Computed values

Within PET-MAD-S 1.6 (machine-learned potential), MoReSe4 [P-6m2] (remark: doubtful: it includes the strain energy of another functional's geometry) is found to have an enthalpy of formation of -0.42 eV per atom.
PdAu6BiIn2 [P3m1] was studied in MACE-MPA-0 (machine-learned potential), where its enthalpy of formation equals -0.09 eV per atom.
Within GGA-PBE, SnS2 [Fd-3m] is found to have an enthalpy of formation of -0.37 eV per atom. Experiment gives SnS2 (P-3m1) a formation enthalpy of -167 kJ/mol (298 K).
Within GGA-PBE, InGa2BN4 [P3m1] (remark: doubtful: it includes the strain energy of another functional's geometry) is found to have an enthalpy of formation of -0.24 eV per atom.